Simulation summary

Q: What does r2SCAN give for La2NiPdGe4 (space group Amm2, No. 38)?
A: The electric field gradient (EFG) Vzz at nickel nuclei is 1.66 ×10²¹ V/m², the ηQ(Ni) is 0.86, the magnitude of CQ(Ni) is 6.51 MHz and the highest zero-field quadrupole resonance frequency of the Ni nuclei is 3.64 MHz.

Q: What does r2SCAN give for Ca2MnGaSe5 (space group Cmc21)?
A: The average Bader volume of Ca is 14.4 Å^3, the average Bader volume of Mn is 12.0 Å^3, the average Bader volume of Ga is 13.8 Å^3 and the average Bader volume of Se is 32.3 Å^3.

Q: What does r2SCAN give for CaAs3 (space group P-1, No. 2)?
A: The DOS at EF is 0.019 per eV per atom.

Task: estimate the r2SCAN result for NaCl3 (space group Pm-3n, No. 223).
Answer: Cl 3p partial density of states at the Fermi level per eV per Cl atom 0.47

Q: What does r2SCAN give for HfAs8O18 (space group C2/c, No. 15)?
A: The hole mass 20° off the c-axis is 1.6 m_0, the hole effective mass at 20° from the a* axis is 2.5 m_0 and the hole mass along the b-axis is 3.7 m_0.

Task: estimate the r2SCAN result for Ni4Zn3Ga2 (space group C2/m, No. 12).
Answer: C_abs/V of a small sphere in water (400–700 nm) 21 μm²/μm³ and C_abs/V of a small sphere in water (700–1350 nm) 6.1 μm²/μm³

Q: What does r2SCAN give for SrAuIn5 (space group P4/mmm)?
A: The Drude plasma frequency is 5.60 eV, the vF,rms is 8.57 ×10⁵ m/s, the product of electrical resistivity ρ and carrier mean free path λ is 14.6 ×10⁻¹⁶ Ω m², the minimum unscreened plasma frequency is 5.07 eV, the largest principal plasma frequency is 5.85 eV and the resistivity scaling figure of merit ρλ for the best axis is 13.8 ×10⁻¹⁶ Ω m².

Q: What does r2SCAN+U+rVV10 give for ZnCr2F12 (space group P-1, No. 2)?
A: The B/G is 1.53, the P-wave velocity VP is 3.75 km s⁻¹, the vt is 2.22 km s⁻¹, the mean acoustic wave velocity is 2.46 km s⁻¹, the Debye temperature is 322 K and the minimum lattice thermal conductivity κ_min is 0.88 W/(m·K).

Q: What does r2SCAN+rVV10 give for KCu2VBr8 (space group P-1, No. 2)?
A: The average partial charge on potassium by Bader partitioning is 0.87 e, the average partial charge on copper by Bader partitioning is 0.71 e, the average partial charge on vanadium by Bader partitioning is 1.70 e and the average partial charge on bromine by Bader partitioning is -0.50 e.

Task: estimate the r2SCAN result for Ga8As7N (space group F-43m).
Answer: shear modulus μ 47.0 GPa, Young's modulus (Y) 117 GPa, Poisson's ratio ν 0.25, D_calc 5.39 g/cm3, bulk modulus 77.2 GPa and universal anisotropic index 0.41

Q: What does r2SCAN+rVV10 give for Cs10AlO5 (space group Pnnm, No. 58)?
A: The average Bader volume of Cs is 64.3 Å^3, the average Bader volume of Al is 3.6 Å^3 and the average Bader volume of O is 18.6 Å^3.

Q: What does r2SCAN give for TiPtCuIn (space group F-43m)?
A: The cell volume per atom is 15.8 A^3/atom.

Task: estimate the r2SCAN+rVV10 result for CsAgLaCl5 (space group C2/c, No. 15).
Answer: electron effective mass me* at 9° to [101] 11 m_0, electron effective mass me* at 19° to [10−1] 18 m_0 and effective electron mass in the b direction 22 m_0

Task: estimate the HSE06 result for Cu2HgSnTeSe3 (space group Cm, No. 8).
Answer: theoretical Eg (direct) 0.29 eV, theoretical band-gap energy (incl. SOC) 0.19 eV and theoretical minimum vertical band gap in the presence of SOC 0.19 eV

Task: estimate the r2SCAN result for TaNb14In (space group P4/mmm).
Answer: average partial charge on tantalum by Bader partitioning -0.12 e, average partial charge on niobium by Bader partitioning 0.06 e and average partial charge on indium by Bader partitioning -0.78 e

Task: estimate the r2SCAN+rVV10 result for FrSrAs (space group P4/nmm, No. 129).
Answer: cell volume per atom 41.3 A^3/atom

Task: estimate the r2SCAN result for spinel MgRh2O4 (space group Fd-3m, No. 227).
Answer: pressure derivative of the band gap 8.4 meV/GPa, theoretical dE_g/d ln V -1.59 eV, theoretical hydrostatic deformation potential of the lowest direct gap (dE/d ln V) -1.59 eV and bulk modulus 188 GPa

Task: estimate the r2SCAN result for V2Te3 (space group R-3c).
Answer: DOS at EF 0.74 per eV per atom

Task: estimate the r2SCAN result for Mg2Ni2RhZn5 (space group P4/mbm, No. 127).
Answer: Drude plasma frequency 4.39 eV, vF,rms 5.45 ×10⁵ m/s, product of electrical resistivity ρ and carrier mean free path λ 14.6 ×10⁻¹⁶ Ω m², minimum unscreened plasma frequency 3.81 eV, largest principal plasma frequency 5.37 eV and resistivity scaling figure of merit ρλ for the best axis 10.7 ×10⁻¹⁶ Ω m²

Task: estimate the r2SCAN result for La5In2Sn2 (space group Cmce, No. 64).
Answer: cell volume per atom 33.9 A^3/atom

Q: What does r2SCAN give for Y10IrAl3 (space group P63/mmc) (remark: metallic, and in good metals electrons carry most of the heat)?
A: The B/G is 2.48, the P-wave velocity VP is 4.14 km s⁻¹, the vt is 2.12 km s⁻¹, the mean acoustic wave velocity is 2.38 km s⁻¹, the Debye temperature is 234 K and the minimum lattice thermal conductivity κ_min is 0.51 W/(m·K).

Q: What does HSE06 give for NaLuFeO3 (space group Cmcm, No. 63)?
A: The theoretical Eg (direct) is 2.45 eV.

Q: What does r2SCAN give for Sc3Mg3Co (space group Fd-3m)?
A: The net magnetic moment μ is 0.08 μ_B/atom.

Q: What does r2SCAN+rVV10 give for K5AuO2Br2 (space group Pbam, No. 55)?
A: The Au–O nearest-neighbor distance is 2.01 Å, the K–O nearest-neighbor distance is 2.54 Å and the K–Br nearest-neighbor distance is 3.33 Å.